According to optB88-vdW, the neutral O_{i} defect in cubic Cu3Pt [Pm-3m] (32-atom simulation cell) has an electronic DOS in a window of about ±0.4 eV centered on the Fermi energy of 0.407 states/eV per atom.
At the LAK level, the Se_{P} defect in tetragonal Pd5MgSrP2 [P4/mmm] (1 of 8 replaced) shows an electronic DOS in a window of about ±0.4 eV centered on the Fermi energy of 0.325 states/eV per atom.
At the PBEsol level, the neutral V_{Zr} defect (13-fold site) in trigonal Bi2PdZr6 [P31m] (27-atom simulation cell) shows an electronic DOS in a window of about ±0.4 eV centered on the Fermi energy of 0.919 states/eV per atom.
According to r²SCAN, Co substituting for Ni in Ti2Ni2Al [P4/mbm] (1 in 12) has an electronic DOS in a window of about ±0.4 eV centered on the Fermi energy of 0.618 states/eV per atom.
At the LDA level, tetragonal TaTi4N4 [I4/m] shows an electronic DOS in a window of about ±0.4 eV centered on the Fermi energy of 0.434 states/eV per atom.
According to HSE06, Ni10HgAu [C2/m] (remark: doubtful: the cell isn't fully relaxed) has an electronic DOS in a window of about ±0.4 eV centered on the Fermi energy of 0.315 states/eV per atom, a spin polarization P close to the Fermi level of -27.23 %, a maximum local spin moment of 1.011 Bohr magnetons and an enthalpy of mixing ΔH_mix from the Cmmm end members Ni5Au and Ni5Hg of -2.719 meV/atom.
According to SCAN+rVV10, the neutral V_{Rh} defect in tetragonal Ni2PdRhGe2 [P4mm] (24-atom simulation cell) has an electronic DOS in a window of about ±0.4 eV centered on the Fermi energy of 0.360 states/eV per atom.
According to r²SCAN, tetragonal ZnSr4 [I4/mmm] has an electronic DOS in a window of about ±0.4 eV centered on the Fermi energy of 1.038 states/eV per atom.
According to MGGAC, trigonal WTaN [P3m1] has an electronic DOS in a window of about ±0.4 eV centered on the Fermi energy of 0.609 states/eV per atom.
At the HISS level, the neutral V_{Ti} defect in orthorhombic Al4CoTi [Amm2] (36-atom simulation cell) shows an electronic DOS in a window of about ±0.4 eV centered on the Fermi energy of 0.343 states/eV per atom.
According to rVV10, Al substituting for Pt in PuPt2 [Fd-3m] (1 in 16) has an electronic DOS in a window of about ±0.4 eV centered on the Fermi energy of 1.943 states/eV per atom, a spin polarization P close to the Fermi level of 81.36 %, a net magnetic moment of the simulation cell (spin only) of 42.73 Bohr magnetons and a maximum local spin moment of 5.086 Bohr magnetons.
According to rev-vdW-DF2, orthorhombic Al6NiCu3 [Amm2] has an electronic DOS in a window of about ±0.4 eV centered on the Fermi energy of 0.381 states/eV per atom.
At the r2SCAN+rVV10 level, cubic Pd7Co [Fm-3m] shows an electronic DOS in a window of about ±0.4 eV centered on the Fermi energy of 0.951 states/eV per atom, a spin polarization P close to the Fermi level of -43.78 % and a maximum local spin moment of 2.398 Bohr magnetons.
According to r²SCAN, the neutral V_{Ti} defect (15-fold site) in rhombohedral Ni7Ti6 [R-3m] (52-atom simulation cell) has an electronic DOS in a window of about ±0.4 eV centered on the Fermi energy of 1.028 states/eV per atom.
At the rVV10 level, trigonal ordered ZrSe0.5Te1.5 [P-3m1] shows an electronic DOS in a window of about ±0.4 eV centered on the Fermi energy of 0.297 states/eV per atom, a G_Hill of 18.84 GPa, a Hill Young's modulus E_H of 46.56 GPa, a stiffness matrix element C11 of 72.95 GPa, a stiffness matrix element C12 of 16.72 GPa and a stiffness matrix element C13 of 13.76 GPa.
At the r²SCAN level, trigonal MoNbN [P3m1] shows an electronic DOS in a window of about ±0.4 eV centered on the Fermi energy of 0.632 states/eV per atom.
According to PBEsol, Cd substituting for Pd (site 4 of 4) in Pt2Pd9Cu [P4/mmm] (5.56% Cd) has an electronic DOS in a window of about ±0.4 eV centered on the Fermi energy of 1.348 states/eV per atom.
According to r2SCAN+rVV10, the Pb_{Sn} defect (next to 5 As and 1 S) in orthorhombic Sn4As3S [Cmmm] (1 of 16 replaced) has an electronic DOS in a window of about ±0.4 eV centered on the Fermi energy of 0.384 states/eV per atom.
At the r²SCAN level, Hf2Ta2AlC3 [P63/mmc] shows an electronic DOS in a window of about ±0.4 eV centered on the Fermi energy of 0.238 states/eV per atom.
At the HSE06 level, cubic Pt2Yb [Fd-3m] shows an electronic DOS in a window of about ±0.4 eV centered on the Fermi energy of 0.537 states/eV per atom.
According to r2SCAN+rVV10, CoNi3Cu4 [P4mm] has an electronic DOS in a window of about ±0.4 eV centered on the Fermi energy of 0.649 states/eV per atom, a spin polarization P close to the Fermi level of -53.15 % and a maximum local spin moment of 2.008 Bohr magnetons.
According to r²SCAN, the neutral V_{Sb} defect in hexagonal Sc3C2Sb [P63/mmc] (36-atom simulation cell) (remark: doubtful: the average over energy may be far from the value at the Fermi level itself, and can even change the other way) has an electronic DOS in a window of about ±0.4 eV centered on the Fermi energy of 0.511 states/eV per atom.
According to PBEsol, the neutral V_{Ru} defect in tetragonal AlRu2Ta3 [P4/mmm] (24-atom simulation cell) has an electronic DOS in a window of about ±0.4 eV centered on the Fermi energy of 0.746 states/eV per atom.
At the HSE06 level, the neutral Rb_{i} defect in trigonal TcRb2F6 [P-3m1] (27-atom simulation cell) (remark: doubtful: the average over energy may be far from the value at the Fermi level itself, and can even change the other way) shows an electronic DOS in a window of about ±0.4 eV centered on the Fermi energy of 0.331 states/eV per atom.
According to AM05, the Cu_{Ni} defect in Heusler Ni2LiGe (1 of 16 replaced) has an electronic DOS in a window of about ±0.4 eV centered on the Fermi energy of 0.563 states/eV per atom.
At the HSE06 level, monoclinic La4PTe3 [C2/m] shows an electronic DOS in a window of about ±0.4 eV centered on the Fermi energy of 0.398 states/eV per atom.
At the r²SCAN level, the neutral V_{Al} defect in hexagonal Al3RuTi2 [P63/mmc] (36-atom simulation cell) shows an electronic DOS in a window of about ±0.4 eV centered on the Fermi energy of 0.844 states/eV per atom.
At the SCAN+rVV10 level, the neutral V_{B} defect in tetragonal FeNb2B2 [P4/mbm] (30-atom simulation cell) shows an electronic DOS in a window of about ±0.4 eV centered on the Fermi energy of 0.436 states/eV per atom, a spin polarization P close to the Fermi level of 12.53 %, a net magnetic moment of the simulation cell (spin only) of 10.61 Bohr magnetons and a maximum local spin moment of 2.152 Bohr magnetons.
At the rev-vdW-DF2 level, trigonal SnIr [P-3m1] shows an electronic DOS in a window of about ±0.4 eV centered on the Fermi energy of 0.445 states/eV per atom.
At the rSCAN level, A15 GaNb3 [Pm-3n] shows an electronic DOS in a window of about ±0.4 eV centered on the Fermi energy of 1.205 states/eV per atom.
At the r²SCAN level, monoclinic Pd2Ni3Cu2 [Cm] shows an electronic DOS in a window of about ±0.4 eV centered on the Fermi energy of 0.916 states/eV per atom, a spin polarization P close to the Fermi level of -64.77 %, a maximum local spin moment of 0.778 Bohr magnetons and an enthalpy of mixing ΔH_mix from the C2/m end members Cu2Pd5 and Cu2Ni5 of 17.78 meV/atom.
According to HSE06, the neutral v_{Nb} defect (site 1 of 3) in monoclinic V2WNb3C6 [Pm] (24-atom simulation cell) has an electronic DOS in a window of about ±0.4 eV centered on the Fermi energy of 0.306 states/eV per atom.